Compound; Symmetry; Case; Theory; Average DOS within approximately ±0.4 eV of the Fermi level [states/eV per atom]
Al2 Sb1 Zr5; Fmmm, no. 69; neutral Zr vacancy defect (Vac_{Zr}) (14-fold site), 32-atom host supercell; r²SCAN; 0.935
B1 Pd6 Y2; P4/mmm, no. 123; -; optB88-vdW; 0.370
W4Cr5; I4/mmm; neutral O interstitial, 27-atom cell; r²SCAN; 0.670
Ca1 Ga2 Mg5; Immm, no. 71; Si substituting for Ga (Si_{Ga}), 1-in-6 replacement; r²SCAN; 0.339